Calculated properties

- PuRbBrCl₃ [#12]: r²SCAN+U magnitude of m_s(Pu) with SOC 4.54 μB, total m_s (with SOC) 4.85 μB per formula unit
- HfFeP [P-62m]: DFT (r2SCAN) magnitude of m_s(Fe) with SOC 1.96 μB